Calculated properties

Within rev-vdW-DF2, the reaction Mo((CH3)3CN)2(N(CH3)2)2* → Mo((CH3)3CN)2(CH3NCH2)(N(CH3)2)* + H* on Si-terminated tetragonal MoSi2(112) precovered with 1.8 (CH3)3CN per nm² (1.65 nm² cell) (remark: this method missed its lab check on clean surfaces' barriers; the barrier may be far too high, as the path may not begin at the reactant's lowest pose; the surface itself rearranges; only an estimate, as no saddle converged) is found to have a transition-state energy referenced to the vapour-phase reactant of -0.72 eV and a transition-state energy relative to that on the clean surface, both referenced to the gas phase of 1.00 eV. the reaction Ir(MeCp)(chd)* → Ir(MeCp)* + chd* on Ir(111) precovered with 3.7 NH per nm² (1.61 nm² cell, chd: 1,3-cyclohexadiene) was studied in RPBE//rev-vdW-DF2 (remark: the layer has a lower arrangement that the search missed; the search may have missed a lower arrangement of the layer; the path may rise further; only an estimate, as no saddle converged), where its transition-state energy referenced to the vapour-phase reactant equals 1.68 eV. the reaction Ru(acac)2(CO)2* → Ru(acac)(CO)2* + acac* on Al-terminated RuAl(100) precovered with 11.2 H per nm² (1.61 nm² cell, acac: acetylacetonate) was studied in optB88-vdW//rev-vdW-DF2 (remark: the same calculation in rev-vdW-DF2 missed its lab check on clean surfaces' barriers; any barrier to entering the layer is left out; the saddle is mainly another motion than the bond's breaking), where its transition-state energy referenced to the vapour-phase reactant equals -4.88 eV. Within RPBE//rev-vdW-DF2, CH3CH2OH* → CH3CHOH* + H* on Mo(110) precovered with 8.9 Cl/nm² (1.12 nm² cell) (remark: the layer rearranges into a higher form than its reference, and a lower one may exist; only an estimate, as no saddle converged; the top lies below the separated reactants or products) is found to have a transition-state energy referenced to the vapour-phase reactant of 2.24 eV. the elementary step HCHO* → HCO* + H* on the Ru(0001) surface precovered by 1.9 chd nm⁻² (1.59 nm² cell, chd: 1,3-cyclohexadiene) was studied in r2SCAN+rVV10//rev-vdW-DF2 (remark: the same calculation in rev-vdW-DF2 missed its lab check on clean surfaces' barriers; any barrier to entering the layer is left out), where its transition-state energy referenced to the vapour-phase reactant equals -1.54 eV. the reaction Rh(Me-amd)(CO)2* → Rh(CH3NC(CH3)NCH2)(CO)2* + H* on Rh(111) precovered with 10.2 H per nm² (1.57 nm² cell, Me-amd: N,N'-dimethylacetamidinate) was studied in optB88-vdW//rev-vdW-DF2 (remark: the same calculation in rev-vdW-DF2 missed its lab check on clean surfaces' barriers), where its transition-state energy referenced to the vapour-phase reactant equals -2.45 eV and its transition-state energy relative to that on the clean surface, both referenced to the gas phase equals 0.35 eV. Within optB88-vdW//rev-vdW-DF2, the reaction Si3H8* → SiH3SiH2* + SiH3* on Si-terminated C54-TiSi2(111) precovered with 5.9 I per nm² (1.36 nm² cell) (remark: the same calculation in rev-vdW-DF2 missed its lab check on clean surfaces' barriers; the layer has a lower arrangement that the search missed; the layer rearranges into a higher form than its reference, and a lower one may exist) is found to have a transition-state energy referenced to the vapour-phase reactant of 0.89 eV. Within optB88-vdW//rev-vdW-DF2, the formation of ScBr2* and Br* from ScBr3* on the Al/Sc-terminated Al3Sc(111) slab at an initial coverage of 10.3 Sc* per nm² (1.16 nm² cell) (remark: the same calculation in rev-vdW-DF2 missed its lab check on clean surfaces' barriers) is found to have a transition-state energy referenced to the vapour-phase reactant of -4.13 eV and a transition-state energy relative to that on the clean surface, both referenced to the gas phase of -1.65 eV. the elementary step *SiHCl3 → *SiHCl2 + *Cl on the Ni/Si-terminated (010) facet of NiSi in the cell setting with b < a < c was studied in RPBE//rev-vdW-DF2, where its transition-state energy referenced to the vapour-phase reactant equals 0.40 eV.